Computed values

Task: estimate the DFT (r2SCAN) result for InZr2N3 (P21/m).
Answer: ρ_calc 5.97 g/cm³ and cohesive energy E_c 6.00 eV per atom

Task: estimate the evGW0 from r²SCAN result for Ge5Si3 (P-43m).
Answer: lowest direct quasiparticle bandgap at the evGW₀ level 1.25 eV

Task: estimate the r²SCAN+rVV10 result for trigonal Mo2 N3(0001) (P-3m1, trigonal).
Answer: work function 7.06 eV

Task: estimate the the study of adsorption in HSE06+D4 (starting from r²SCAN's structures) result for tetragonal Cu1 S4 Sc1 Zn2(1 0 2) (I-42m, tetragonal) (slab: large).
Answer: CO adsorption energy (HSE06+D4) -0.66 eV

Task: estimate the r²SCAN+rVV10 result for monoclinic S1 Se1 Te2 W2 (P2_1/c, monoclinic).
Answer: net magnetic moment μ 0.00 μ_B/atom

Task: estimate the hybrid DFT (HSE06) result for monoclinic F1 O3 Sb1 Zn1 (Cm, monoclinic).
Answer: calculated band gap E_g 2.80 eV

Q: What does DFT (r2SCAN) give for orthorhombic As2 Co1 Fe1 Ta1 Ti1(0 1 0) (Pmn2_1, orthorhombic) (treated as non-magnetic)?
A: The valence band maximum below the vacuum level is 4.00 eV.

Q: What does DFT (r2SCAN) give for Cu3Sb (P63/mmc)?
A: The ρ_calc is 8.90 g/cm³, the energy relative to competing phases is 89 meV per atom, the cohesive energy E_c is 3.47 eV per atom and the D(E_F) is 0.24 per eV per atom.

Q: What does DFT (r2SCAN) give for tetragonal Ca2 O12 Si3 Th1 Zn2 (I4_1/acd, tetragonal)?
A: The elastic shear modulus is 72 GPa and the elastic modulus is 187 GPa.

Q: What does RPBE give for the (2 1 1) surface plane of tetragonal Ni2B (dinickel boride) (I4/mcm, tetragonal)?
A: The energy of carbon adsorption with the revised Perdew–Burke–Ernzerhof (RPBE) functional is 2.30 eV.

Q: What does the study of adsorption in HSE06+D4 (starting from r²SCAN's structures) give for trigonal Ni10 Pt6 Si1 Te31(0001) (P3m1, trigonal)?
A: The HSE06-D4 E_ad of H is -0.66 eV, the HSE06-D4 E_ad of S is -0.71 eV and the HSE06+D4 adsorption energy difference (H minus S) is 0.05 eV.

Task: estimate the RPBE result for the (0001) surface of Sc2Ta4Al7 (R-3m).
Answer: energy of hydrogen adsorption with the revised Perdew–Burke–Ernzerhof (RPBE) functional -0.36 eV